Simulation summary

Task: estimate the r2SCAN result for TaVW₄C₃ (space group Cm, No. 8).
Answer: net magnetic moment 0.00 μB per atom